At the DFT-HSE06 level, rhombohedral NaF3(11-20) (R-3m, no. 166) (film 5.6 angstroms in thickness) shows an electron affinity of 4.97 eV. According to r²SCAN+rVV10, tetragonal NaTlO2(101) (I41/amd, no. 141) (film 8.5 angstroms in thickness) has a surface energy of 0.77 J/m². At the mBEEF level, monoclinic Sc2Bi3SbTe9 (Cm, no. 8) shows a theoretical widest gap near the Fermi level of 1.040 eV and a theoretical gap between filled and empty levels of 1.040 eV. At the DFT (LDA) level, the (100) surface of TiIn3 (I4/mmm) (8.3 Å film) shows a theoretical band gap of 0.00 eV. At the DFT-PBEsol level, monoclinic Co2SnGe(001) (P21/c, no. 14) (film 5.4 angstroms in thickness) shows a magnetic moment of 0.39 μB per atom. At the HISS level, a film, in (110) orientation, of Ta8Zn (t ≈ 14 Å, outermost Ta atoms replaced with Nb) shows a theoretical band gap of 0.00 eV. According to DFT-HSE06, monoclinic WMoSiGe3(010) (Cm, no. 8) (film 8.2 angstroms in thickness) has a theoretical band gap of 0.00 eV. At the vdW-DF3-opt1 level, a neutral Ag vacancy in orthorhombic Rh2AgZn3 (Cmmm, no. 65) (vs. pure elements, 24 atoms/cell) (remark: doubtful: it includes the strain energy of another functional's geometry) shows a formation energy of 0.49 eV.